Calculated properties

BaGa2Se4 (I-4)
functional: r2SCAN+rVV10
average volume per atom: 29.4 Å³/atom

LaMgO (#129)
functional: vdW-DF3-opt2
average volume per atom: 18.9 Å³/atom